First-principles data

## am-Ga₂O₃, O atom (bonded to 3 Ga at 1.84 to 1.90 Å) (the lower in coupling of 2 such), melt-quench model no. 1, without defects
r²SCAN with semicore states results
remark: such values missed their lab check; a learned potential made the glass
electric quadrupole coupling constant C_Q of the O-17 nucleus: 3.69 MHz

## clean copper (111) surface, reaction [C5H9O2]* + HfCl4 → Cl* + [C5H9O2]HfCl3* at a full inhibitor layer of pivalic acid (bound by tBuCOOH → C5H9O2* + ½ H2; 3.4 per nm²), slab cell with a surface area of 1.48 nm²
r²SCAN+rVV10 results
remark: not checked against measurements; a chelated product may be lower; a product has no bond to the surface, and might desorb
reaction energy from the separated reactants to the adsorbed products: -0.81 eV

## isolated neutral Si–Os diatomic system, head-on approach along the lowest potential curve found, at the stated c.m. energy
scalar-relativistic LDA results
remark: not checked against measurements; lacks spin-orbit coupling, which matters here
turning-point distance for a collision energy of 1 eV: 1.604 Å
turning-point distance for a collision energy of 3 eV: 1.557 Å
turning-point distance for a collision energy of 10 eV: 1.443 Å
turning-point distance for a collision energy of 30 eV: 1.264 Å
turning-point distance for a collision energy of 100 eV: 1.023 Å

## gas-phase reaction Ga(OiPr) → Ga + OiPr
a collision-limit estimate on ωB97M-V//PBE0-D3(BJ) results
remark: not checked against measurements
log10 of an upper bound on the high-pressure rate constant in s⁻¹ at 200 °C: -27.7
log10 of an upper bound on the high-pressure rate constant in s⁻¹ at 300 °C: -20.0
log10 of an upper bound on the high-pressure rate constant in s⁻¹ at 400 °C: -14.6

## bare Ru(0001), Cl atom (bonded to 3 Ru of the surface; one of 3 alike) of reacted GeCl4 (split into ClGe (on Ru) and 3 × Cl (on Ru)), coverage 0.99 per nm²
PBEsol ΔSCF on r²SCAN+rVV10 geometries results
remark: its lab check passed, but had no case like this; other products may be lower
Cl 2p3/2 XPS peak position on a Fermi-referenced binding-energy scale calibrated with one measured line: 198.92 eV

## H-covered Si(001)-2×1, reaction BCl3(g) + H* → BCl2* + HCl(g) (exchange with a surface group; the two bonds swap partners) at a surface Ge atom next to Si, 2.36 nm² cell
HSE06-D3(BJ)//r²SCAN+rVV10 results
remark: not checked against measurements
activation barrier relative to the adsorbed state: 1.38 eV
saddle-point energy relative to the separated reactants: 1.03 eV
ΔE‡_rev (adsorbed products): 0.84 eV
max(Ej − Ei) over all states i and later states j of the reaction path, including the desorbed state: 1.38 eV

## TiI3 adsorbed on Si/Ti-terminated C54-TiSi2(131) (axes a < b < c)
r²SCAN+rVV10//rev-vdW-DF2 results
remark: the same calculation in rev-vdW-DF2 missed its lab check
adsorbate binding energy (negative = attractive): -4.65 eV
reaction energy of formation from solid titanium, gaseous HI and gaseous H₂: -7.47 eV

## an isolated pair of neutral Ar and La atoms, lowest electronic state found, spin-unrestricted
scalar-relativistic r²SCAN results
net number of unpaired electrons at 1.4 Å: 3
net number of unpaired electrons at 1.5 Å: 1
net number of unpaired electrons at 1.6 Å: 1
net number of unpaired electrons at 1.8 Å: 1
net number of unpaired electrons at 2 Å: 1
net number of unpaired electrons at 3 Å: 3

## amorphous InGaZnO4 (cooled at 3 K/ps), O atom (neighbours Ga at 1.80 Å (which has 4 O), Zn at 1.94 Å (4 O), Zn at 1.95 Å (4 O)), defect-free, quenched sample 1, 1 eV broadening, energy scale calibrated to ZnO's measured peak
LAK with a full core hole on r²SCAN geometries results
remark: not checked against measurements; a learned potential made the glass
O K-edge absorption cross section at the 1st of 3 peaks: 0.84 Mb
oxygen K-edge photoabsorption cross section at peak 2 of 3: 1.00 Mb
peak absorption cross section σ_peak at the oxygen K edge (3rd peak out of 3): 0.38 Mb

## gas-phase DEA reaction BH₂(PH₃) + e⁻ → BH(PH₃) + H⁻
ωB97M-V//ωB97X-D3(BJ) results
remark: not checked against measurements
thermochemical threshold Eth(0 K): 3.46 eV

## Co(acac)2 adsorbed on Co/Si-terminated CoSi2(110), acac: acetylacetonate
r²SCAN+rVV10//rev-vdW-DF2 results
remark: the same calculation in rev-vdW-DF2 missed its lab check on binding energies; may be bound too weakly, as this method favours another spin
Gibbs adsorption energy within the harmonic approximation at 200 °C and 10 Pa: -1.59 eV
Gibbs adsorption energy within the harmonic approximation at 300 °C and 10 Pa: -1.25 eV
Gibbs adsorption energy within the harmonic approximation at 400 °C and 10 Pa: -0.91 eV

## CpH adsorbed on Ir(111)
rev-vdW-DF2 results
remark: this method missed its lab check on binding energies
Gibbs adsorption energy within the harmonic approximation at 200 °C and 10 Pa: -1.04 eV
Gibbs adsorption energy within the harmonic approximation at 300 °C and 10 Pa: -0.75 eV
Gibbs adsorption energy within the harmonic approximation at 400 °C and 10 Pa: -0.46 eV

## gas-phase abstraction Pt(MeCp)(CH3)3 + NH2 → Pt(cyclo[C(CH2)CHCHCHCH])(CH3)3 + NH3
transition-state theory with Eckart tunneling on PW6B95-D3(BJ)//ωB97X-D3(BJ) results
remark: not checked against measurements
log₁₀ of the rate coefficient in cm³ molecule⁻¹ s⁻¹ at 100 °C in the high-pressure limit: -15.4
log₁₀ of the rate coefficient in cm³ molecule⁻¹ s⁻¹ at 200 °C in the high-pressure limit: -15.1
log₁₀ of the rate coefficient in cm³ molecule⁻¹ s⁻¹ at 300 °C in the high-pressure limit: -14.9
log₁₀ of the rate coefficient in cm³ molecule⁻¹ s⁻¹ at 400 °C in the high-pressure limit: -14.6

## RuAl [Pm-3m], randomly placed interstitial H atoms, 2.8 per 100 lattice sites
DFT-PBEsol results
density ρ: 8.00 g/cm^3
volume dilatation referred to a perfect lattice of as many sites (uncertain by no less than 0.5 percentage points): 0.8 %

## m-hafnia, Mn hopping between interstitial positions, path: the lowest for long-range travel along one line, charge +2
DFT-r2SCAN results
remark: a change of spin could lower the barrier; the supercell may bias an open shell's anisotropy; a doubtful electronic state; not checked against measurements
migration energy Em at ΔV/V0 = -1.5% (hydrostatic): 3.562 eV
migration energy Em at ΔV/V0 = +1.5% (hydrostatic): 3.224 eV
migration energy at -2% biaxial strain in the (001) plane: 3.365 eV
hopping barrier at ε = -1% under uniaxial stress σ ∥ [100]: 3.419 eV
hopping barrier at ε = +1% under uniaxial stress σ ∥ [100]: 3.332 eV

## gaseous Sb(vinyl)Cl2⁻, doublet, anion of: dichloro(vinyl)antimony
ωB97X-D3(BJ) results
ZPE: 1.186 eV
min. harmonic vib. freq.: 46 1/cm
harmonic wavenumber of the highest-frequency mode: 3223 1/cm

## gas-phase dissociative ionization e⁻ + GeMe2 → GeMe + CH3⁺ + 2 e⁻
r²SCAN-D4//ωB97X-D3(BJ) results
remark: not checked against measurements; a structure keeps a stray imaginary mode
thermochemical threshold Eth(0 K): 12.68 eV

## Ru at the Cu(111)/Ti(0001) coincidence interface, areal solute density 1/0.66 nm⁻², commensurate 4:3 surface cells, θ = 30°, ε(Ti) = -0.6%, -0.6%
RPBE results
remark: the same calculation in r2SCAN missed its lab check; an idealized interface, with no sites tried inside the Ti; the conductor would break within itself first
solute-induced change in the work of separation per solute atom in the Rice-Wang model, solute on the Ti side after fracture (negative = embrittling): -0.23 eV

## Cu substituting for Al at the coincidence interface of Al-terminated θ-CuAl2(001) with TiN(001), antisite coverage of 1 per 0.72 nm², lattice matching 1:4 (surface cells), θ = 0°, ε(TiN) = 0.3%, 0.3%
DFT-r2SCAN results
remark: not checked against measurements; an idealized interface, with no sites tried inside the TiN
free-surface segregation energy in CuAl₂, antisite on the CuAl₂ fracture surface, referenced to a bulk substitutional site (negative if bound): -0.21 eV

## amorphous In2O3
DFT-HSE06 results
remark: a learned potential made the glass
In contribution to the VBM: 6 %
O contribution to the VBM: 94 %

## unsaturated bond on a Si atom bonded to three N atoms, close to the interface of Si₃N₄ on the polar faces of Al₀.₂₅Ga₀.₇₅N, 5.1 Å into the amorphous Si3N4 from interface 2, the N face, (000-1), of Al0.25Ga0.75N against Si3N4, total charge +1, reaction: Si-H + H on an anion → bare Si + H2
DFT-r2SCAN results
remark: one path at one site in one model; the H2 is bound to the site; not checked against measurements
relative TS energy (reference: neutral dangling bond alone + H₂ gas + hole at Ev of Al₀.₂₅Ga₀.₇₅N): -0.95 eV
FS energy vs. bare neutral DB, H₂(g) and a hole at the Al₀.₂₅Ga₀.₇₅N VB edge: -1.54 eV

## wurtzite Al0.67Sc0.33N with Ga on 8.33% of the cation sites, (0001) film at -1% biaxial strain, one quasi-random Al28Sc16Ga4N48 cell, single domain
r²SCAN+rVV10 results
remark: not checked against measurements
C11: 318 GPa
C12: 158 GPa
C13: 135 GPa
C33: 238 GPa
C44: 92 GPa

## (100) face of germanium in the 2×1 reconstruction, with each dimer passivated by one OH and one H and OH confined to one side of the row, etch step (*Ge)2(*GeH)Ge(OH) + HCl(g) → (*Ge)2(*GeH)GeCl + H2O(g) (HCl replacing OH), at the Ge that starts bonded to O at 1.80, Ge at 2.44, Ge at 2.45 and Ge at 2.52 Å, whose 1.80 Å bond breaks, 1.28 nm² cell
rev-vdW-DF2//r²SCAN+rVV10 results
remark: r2SCAN+rVV10 missed its lab check on barriers; a higher saddle may lie on the way; the saddle covers only a later part of the step; the saddle covers only part of the step
ΔE‡_rev (adsorbed products → TS): 0.54 eV

## the aqueous cleavage of the Ge-H bond of GeH(SiH3)2-H (a cluster model of SiGe) by HF, 3 further explicit waters, etchant at 1 mol/L, direct path with no adduct
PBE0-D3(BJ)/SMD//B3LYP-D4 results
remark: this method missed its lab check; the change with temperature is unreliable; ωB97M-V's barriers for Ge and SiGe are far above those from measured etch rates
log10 of the pseudo-first-order Eyring rate constant per bond in s⁻¹ at 80 °C and 1 mol/L etchant: -9.8

## In-Ga-O in the amorphous phase (In:Ga at. ratio 2:1), In atom (bonded to 5 O at 2.02 to 2.26 Å), melt-quench model no. 1, without defects
LAK on r²SCAN geometries results
remark: such values missed their lab check, which had only other elements; a learned potential made the glass
QCC C_Q for In-115: 121 MHz

## aluminum nitride (AlN) [P6₃mc, No. 186], wurtzite-type, stretched along [101̄0] with transverse and shear stresses relaxed to zero
HSE06 on r²SCAN geometries results
remark: the same calculation in r2SCAN missed its lab check
ideal tensile strength estimated at the r2SCAN peak strain: 42.8 GPa

## amorphous Ta2O5 with 4.7 OH per nm², reaction Ru(tmm)(CO)3 → Ru(tmm)(CO)2* + CO (Ru(tmm)(CO)3 = tricarbonyl(trimethylenemethane)ruthenium) at a full inhibitor layer of acetic acid (bound by AcOH + OH* → C2H3O2* + H2O; 3.9 per nm²), less one molecule per cell,, 1.27 nm² cell, gas at 10 Pa
transition-state theory on r²SCAN+rVV10 results
remark: not checked against measurements; from a constrained structure, not a true saddle; one patch of a glass that a learned potential made; other bonds change too; the slab has a lower form; with estimated vibrations
log10(r_net / s⁻¹) per site at 150 °C, competing reactions neglected: -12.3
log10(r_net / s⁻¹) per site at 250 °C, competing reactions neglected: -10.1
log10(r_net / s⁻¹) per site at 350 °C, competing reactions neglected: -8.6

## surface reaction CH₃I* → CH₃* + I* on the Si-terminated MnP-type RhSi(011) surface (axes b < a < c)
rev-vdW-DF2 results
length of the breaking C-I bond in the transition state: 2.62 Å
TS imaginary mode frequency with a frozen slab (absolute value): 337 1/cm
net Bader charge of the adsorbate at the transition state: -0.13 e
ZPE correction to Ea,fwd: -0.04 eV

## 3C-gallium(III) phosphide, point defect F(P)
DD-RSH-CAM results
nearest-neighbor F-Ga distance (charge state +2): 2.04 Å
off-center displacement of F (charge state +2): 0.64 Å
nearest-neighbor F-Ga distance (charge state 0): 2.00 Å
off-center displacement of F (charge state 0): 1.08 Å

## the gas-phase ion-pair formation e⁻ + InCl(NH3) → In(NH3)⁺ + Cl⁻ + e⁻
B2GP-PLYP-D3(BJ)//ωB97X-D3(BJ) results
remark: not checked against measurements
thermochemical threshold Eth(0 K): 5.92 eV

## amorphous 2:2:1 indium-gallium-zinc oxide, In atom (bonded to 5 O; 3.08 Å from the defect) at interstitial H (charge -1; as H on metal; nearest metals In at 1.9 Å, In at 2.0 Å, Ga at 2.6 Å, Ga at 3.1 Å and In at 3.1 Å)
DFT-r2SCAN results
remark: such values missed their lab check, which had only other elements; a learned potential made the glass; usually not the lowest form at this charge
QCC C_Q for In-115: 291 MHz
electric-field-gradient (EFG) asymmetry η: 0.32

## gaseous GeF3Br, name: bromotrifluorogermane
CCSD(T)//ωB97X-D3(BJ) results
IP_vert: 12.36 eV